formula  symmetry  method  net spin moment [μB per atom]
Sc3YGe  I4/mmm, tetragonal  r2SCAN  0.06